Simulation summary

r2SCAN+rVV10 run on one Ti atom on free-standing pristine monolayer 1H-WSe2, at 6% biaxial tension, where it lands, in a periodic sheet of 81 atoms (remark: the spin state depends on the k-mesh) finished: top filled electronic level, measured from the vacuum level on the side where the atom sits = -4.15 eV, LUMO energy referenced to vacuum at the atom-bearing face = -3.97 eV
r2SCAN+rVV10 run on single Rh atom on unsupported monolayer hexagonal BN with one B vacancy at 2% equibiaxial tensile strain, adsorption minimum, periodically repeated 71-atom sheet finished: top filled electronic level, measured from the vacuum level on the side where the atom sits = -5.18 eV, LUMO energy referenced to vacuum at the atom-bearing face = -2.99 eV
r2SCAN+rVV10 run on single Rh atom on freestanding pristine monolayer MoS2 in the 1H phase, adsorption minimum, periodically repeated 81-atom sheet finished: top filled electronic level, measured from the vacuum level on the side where the atom sits = -5.39 eV, LUMO energy referenced to vacuum at the atom-bearing face = -5.04 eV
r2SCAN+rVV10 run on one Nb atom on free-standing monolayer 1H-MoS2 with one S vacancy in the upper face, where it lands from above, in a periodic sheet of 80 atoms finished: top filled electronic level, measured from the vacuum level on the side where the atom sits = -4.96 eV, LUMO energy referenced to vacuum at the atom-bearing face = -4.16 eV